When orthorhombic lithium zinc vanadate (Cmcm) is calculated with HSE06, the computed min. direct gap is 4.57 eV.